First-principles data

crystal, symmetry, functional, result
Cu2IBr4, No. 1, r²SCAN+rVV10, states at Fermi level with spin-orbit coupling 0.26 per eV per atom
Sn2Ga4Sr3, No. 12, DFT-r2SCAN, states at Fermi level with spin-orbit coupling 0.26 per eV per atom
Cu2IrY8, No. 12, DFT-r2SCAN, states at Fermi level with spin-orbit coupling 0.65 per eV per atom; cohesive energy with spin-orbit coupling 4.53 eV/atom
ScHf3Co4, Pmmm, DFT-r2SCAN, states at Fermi level with spin-orbit coupling 0.39 per eV per atom; cohesive energy with spin-orbit coupling 5.49 eV/atom